DFT results

According to EV93, Mn3B2 (101) in P4/mbm (7.7 Å thick) (remark: doubtful) has a WF of 3.73 eV.

At the DFT-HSE06 level, BSi2As (110) in I-42d (3.6 Å thick) shows a calculated minimum vertical band gap of 1.080 eV.